Computed values

- amorphous Si3N4 with surface densities of 4.3 NH2 and 4.3 NH per nm², reaction [C2H3O2]* + Mo(CO)6 → [C2H3O2]Mo(CO)5* + CO at a full inhibitor layer of acetic acid (bound by AcOH + NH2* → C2H3O2* + NH3; 4.3 per nm²), at a gas pressure of 10 Pa, in a 1.16 nm² simulation cell: transition-state theory on rev-vdW-DF2//r²SCAN+rVV10 (remark: not checked against measurements; its edge-sharing tetrahedra may be unusually reactive; one patch of a glass that a learned potential made; the slab has a lower form; with estimated vibrations) log₁₀ of the net reaction rate per surface site (s⁻¹) at 150 °C, side reactions ignored -11.7, log₁₀ of the net reaction rate per surface site (s⁻¹) at 250 °C, side reactions ignored -9.6, log₁₀ of the net reaction rate per surface site (s⁻¹) at 350 °C, side reactions ignored -8.1